Simulation summary

- α-quartz SiO₂, arsenic at the oxygen position (As(O)), net spin moment: 1 μB for charge +2, 0 μB for charge +1, metastable defect configuration for charge +2: HSE06 (remark: the spin is unsure; a lower state was found; such values missed their lab check) FWHM at 0 K of the luminescence from electron capture by a centre of charge +2 0.57 eV
- amorphous InGaZnO4 of low density (5.53 g/cm³), O atom (bonded to 1 In, 1 Ga and 2 Zn at 1.84 to 2.28 Å), defect-free, quenched sample 8: r²SCAN with semicore states (remark: such values missed their lab check; a learned potential made the glass) ¹⁷O quadrupolar coupling constant C_Q -2.74 MHz